Simulation summary

We ran SCAN on Ag2CdSnS4 (Pmn21, No. 31) and found that its calculated largest spacing between adjacent energy levels near the Fermi level is 0.648 eV and its calculated electronic gap between occupied and empty levels is 0.648 eV.

We ran r2SCAN+D4 on a (11-20) slab of AuCuGa2O4 (P-6m2, No. 187) (t_film = 4.5 Å) and found that its electron affinity χ is 4.2 eV.

When a neutral La monovacancy (site 2 of 2) in La6CuSe5 (C2/m, No. 12) (simulation box of 36 atoms) is calculated with SG4, the average DOS within approximately ±0.4 eV of the Fermi level is 0.655 states/eV per atom.

We ran r2SCAN meta-GGA on a neutral K monovacancy (site 1 of 2) in RbK2LaI6 (R3, No. 146) (vs. pure elements, 30 atoms/cell) and found that its formation energy is 4.6 eV.

We ran GGA-PBEsol on the (11-20) surface of Nb4GaC2P (P-6m2) (4.8 Å film) and found that its E_surf is 2.7 J m-2.

We ran HSE06 hybrid DFT on a (010) slab of Ni5Si (Cmmm, No. 65) (t_film = 15.3 Å) (remark: doubtful) and found that its E_vac − EF is 4.7 eV.

We ran r2SCAN meta-GGA on Ca2Ni2GaC (Immm) and found that its average DOS within approximately ±0.2 eV of the Fermi level is 0.411 states/eV per atom.

We ran r2SCAN+D3(BJ)+SOC on PtZnAg7 (Imm2, No. 44) and found that its average DOS within approximately ±0.4 eV of the Fermi level is 0.245 states/eV per atom.

We ran DFT-LDA on MgSc2Hf (R-3m, No. 166) (remark: doubtful: it includes the strain energy of another functional's geometry) and found that its ΔHf is 0.0 eV per atom.

We ran GGA-PBEsol on the (110) surface of Cu3BiS4 (Pmn21) (9.9 Å film) and found that its average DOS within approximately ±0.2 eV of the Fermi level is 0.668 states/eV per atom.

We ran PET-MAD-S 1.6 (machine-learned potential) on the (100) surface of CaRh2Al2 (P4/nmm) (6.4 Å film) and found that its E_surf is 1.5 J m-2.

When a (100) slab of alpha-Na2UO4 (t_film = 14.2 Å) is calculated with HISS+SOC, the ionization potential is 7.2 eV.

When a neutral Li-on-Se antisite in RbLiSe (P4/nmm) (24-atom cell, from the pure elements) is calculated with r2SCAN meta-GGA (remark: doubtful: it includes the strain energy of another functional's geometry), the formation energy is 6.3 eV.

When a (100) slab of paratellurite (TeO2) (t_film = 9.7 Å) is calculated with HSE03, the electron affinity χ is 2.5 eV.

When the (010) surface of Fe9Ge (C2/m) (6.0 Å film) is calculated with r2SCAN meta-GGA, the mean NN distance is 2.447 Å, the film thickness measured between the outermost atomic centers is 4.335 Å and the shortest nearest-neighbor distance is 2.416 Å.

We ran GGA-PBEsol on K2C4N4IBr (C2/m) and found that its mean electronic dielectric constant ε∞ is 2.529 and its long-wavelength refractive index n∞ averaged over polarisation directions is 1.590.